With TPSS, we obtain for anatase-type SnO2 in I41/amd (remark: doubtful: it includes the strain energy of another functional's geometry) an energy relative to the Fddd structure of -389.9 meV/atom.
Calculations on alpha-quartz SiO2 with MACE-MPA-0 (machine-learned potential) yield an energy relative to the Fddd structure of -7.77 meV/atom.